According to DFT-r2SCAN, BHf₅N₄ (I4/m) has an energy of formation of -1.72 eV per atom.
At the DFT-r2SCAN level, a (100) slab of Ca₂GeLaN (P4/mmm) shows a surface energy of 0.96 J/m².
According to DFT-r2SCAN, Ag₃Y₂ (I4/mmm) has a net moment of 0.00 μB per atom.
According to r2SCAN+rVV10, Er₂SeTe (R-3m) has a ratio of the second-greatest to the greatest of the three principal plasma energies of 1, a share of sunlight that a flat surface absorbs of 46 %, a transmittance of daylight through a film 10 nm thick of 47 %, a plasmonic quality −ε1/ε2 at 633 nm of 0.36, a reflectance at 633 nm of 55 % and a contrast of the reflectance between polarisations at 633 nm of 13 points.
According to DFT-r2SCAN, AlCaO₄Sm (I4mm) has a lattice thermal conductivity in its best direction at 300 K by the Boltzmann equation in r2SCAN of 7.38 W/(m K).
At the r2SCAN+rVV10 level, olivine-type Mg₂Se₄Si shows a density of 4.03 g/cm³, an energy above competing phases of -26 meV/atom and a cohesive energy of 3.84 eV/atom.
According to Boltzmann equation in r2SCAN+U, NiO₄Te (P2₁/c) has a share of the lattice thermal conductivity that is tunnelling between modes at 300 K by the Boltzmann equation in r2SCAN+U of 1.14 % and a mean width of the phonons, as a share of their frequency, in r2SCAN+U at 300 K of 0.9 %.
At the DFT-r2SCAN level, HfPd₆Sn (Fm-3m) shows a phonon-limited resistivity at 300 K along the best direction in r2SCAN of 23.73 μΩ cm, a ratio of the highest to the lowest resistivity by direction in r2SCAN of 1.00, a phonon-limited resistivity at 77 K by Ziman's formula in r2SCAN of 4.53 μΩ cm, a rise of the phonon-limited resistivity with temperature at 300 K of 0.349 % per K, a Drude lifetime of the electrons at 300 K in r2SCAN of 28.9 fs and a plasma energy in r2SCAN of 2.67 eV.
According to DFT-r2SCAN, a (120) slab of B₁₁Ta₈ (Imm2) has a surface energy of 3.14 J/m².
At the DFT-r2SCAN level, CuMn2O6 (P-31m) shows a volume of 9.3 Å³ per atom.
At the DFT-r2SCAN level, Er₅Si₃ (P6₃/mcm) shows an energy of formation of -0.79 eV per atom.
At the Meep, on r2SCAN level, CaLi₄Zn₂ (R-3m) shows a wire-grid extinction ratio at 193 nm of -2.6 dB and a wire-grid transmittance at 193 nm of 13 %.
According to DFT-r2SCAN, Ag₅S₆Sr₂Y (C2/m) has a density of 5.34 g/cm³, an energy above competing phases of -4 meV/atom and a cohesive energy of 4.06 eV/atom.
According to DFT-r2SCAN, Ni₂Sc₆Si (Immm) has a net moment of 0.00 μB per atom.
At the r2SCAN+rVV10 level, the (021) surface of CsAgThS3 (Cmcm) shows a surface energy of 0.55 J/m².
At the DFT-r2SCAN level, a (210) slab of C15 Cr₂Ti (spin polarization neglected) shows a surface energy of 3.37 J/m².